DFT results

* Pt2Ni2GeSi [No. 99]: rev-vdW-DF2 density of states within about 0.2 eV of the Fermi level 0.142 states/eV per atom
* barium disilicide [No. 212], [001] axis strained uniaxially by +1.5%: HSE06 density 4.215 g/cm³, mean distance to the nearest neighbour 2.753 Å, shortest distance from Ba to its first shell of neighbours 3.369 Å, longest distance from Ba to its first shell of neighbours 3.419 Å, mean transverse strain -0.424 %; vs experimental value: unstrained BaSi2 (orthorhombic BaSi2 type, Pnma): density = 3.68 g/cm³
* Al8Sb5As3 [R3]: HSE03 (remark: doubtful: it includes the strain energy of another functional's geometry) energy of mixing from AlAs and AlSb in the Pa-3 structure 29.21 meV/atom
* KLaGe2O6 [No. 44]: PBEsol formation energy -2.16 eV/atom
* ZrAuZn4 [No. 191]: r2SCAN+SOC density of states within about 0.2 eV of the Fermi level 0.382 states/eV per atom
* Au2Zn [No. 139]: optB88-vdW formation energy -0.16 eV/atom
* MnVCo6Si4 [No. 12], using the MnVCo6Ga4 cell parameters: BLYP theoretical band gap 0.00 eV
* CsLaTe2 [No. 160], [11-20] axis strained uniaxially by +1.2%: MACE-MPA-0+D3(BJ) (machine-learned potential) energy relative to the unstrained cell 0.690 meV/atom, uniaxial stress, positive in tension 0.434 GPa
* Cd3InAlS6 [No. 160], using the Zn3InAlS6 cell parameters: B1WC theoretical band gap 0.94 eV
* KBiTe2 [No. 160], at a pressure of 3 GPa: PBEsol volume 33.1 Å³/atom
* Ni2PdZn3 [P4/mmm]: MACE-MPA-0 (machine-learned potential) volume 12.9 Å³/atom
* VWRhPt [No. 47]: GAM bulk modulus 253 GPa